DFT results

compound  symmetry  case  lab value  functional  result
Ca2Ni6P5  I4/mmm  at 2 GPa  -  DFT (PBEsol)  DOS near EF (about ±0.4 eV) 0.540 states/eV per atom
TaVS5  I4mm  -  -  PET-MAD-S 1.6 (machine-learned potential)  mean atomic volume 31.6 Å3/atom
DyPr2Ni3Ge6  R-3m  -  -  DFT (PBE)  mean atomic volume 18.0 Å3/atom
Hf3ZrN2  Amm2  -  -  PET-OMat-S (machine-learned potential)  enthalpy of formation -1.30 eV/atom
bct Sn  I4/mmm  -  Sn (β (tetragonal), I41/amd): Young's modulus = 44 GPa; Sn (β, I41/amd): shear modulus = 18.4 GPa (293 K)  LDA+SOC  DOS near EF (about ±0.2 eV) 0.534 states/eV per atom; average Fermi velocity 14.95 10⁵ m/s; isotropic shear modulus μ (Hill approximation) 12.51 GPa; isotropic Young's modulus in the Voigt–Reuss–Hill (VRH) scheme 35.02 GPa; single-crystal elastic constant C11 63.17 GPa; single-crystal elastic constant C12 51.55 GPa
RbNaS  P4/nmm  -  -  DFT (PBEsol)  enthalpy of formation -1.09 eV/atom
Cd2ZnTe3  P3m1  -  -  Stillinger-Weber (force field)  isotropic shear modulus μ (Hill approximation) 20.13 GPa; isotropic Young's modulus in the Voigt–Reuss–Hill (VRH) scheme 52.79 GPa; single-crystal elastic constant C11 79.93 GPa; single-crystal elastic constant C12 34.56 GPa; single-crystal elastic constant C13 29.62 GPa; single-crystal elastic constant C33 73.60 GPa
Hf3SiO8  Immm  -  -  GW (G0W0@PBE)  theoretical band gap Eg 4.36 eV
MoReS4  -  sheet, -0.8% biaxial strain in its plane  -  DFT (PBE)  DOS near EF (about ±0.2 eV) 0.521 states/eV per atom; E(ε) − E(0) 1.090 meV/atom; average in-plane stress σ2D (+ tensile, − compressive) -0.868 N/m
CoMnP  P-62m  relaxed from orthorhombic Amm2  -  r2SCAN meta-GGA  DOS near EF (about ±0.2 eV) 0.387 states/eV per atom; spin polarisation of the electronic states near the Fermi level -47.01 %; maximum site-projected spin moment 3.253 μ_B
Ba2YInSe5  Cmc21  +1% equibiaxial strain in (001)  -  r2SCAN meta-GGA  electron effective mass m* 0.25 mₑ
NiAs-type CrSb  -  at 7.5 GPa  -  DFT (PBE)  net magnetization 1.16 μB per atom
Al5P3Sb2  R3m  -  -  PET-MAD-S 1.6 (machine-learned potential)  enthalpy of formation -0.46 eV/atom
CsNaI2  P-3m1  -  -  MACE-MPA-0 (machine-learned potential)  lowest zone-center optical phonon frequency (negative if imaginary) 42.25 1/cm
Na2PO8Cl  P3  -  -  MACE-MPA-0 (machine-learned potential)  enthalpy of formation -1.22 eV/atom
BaPb3  R-3m  -1% uniaxial deformation along [0001]  -  PBE+D3(BJ)  DOS near EF (about ±0.4 eV) 0.478 states/eV per atom; E(ε) − E(0) 0.574 meV/atom; longitudinal stress in uniaxial tension (+) or compression (−) -0.576 GPa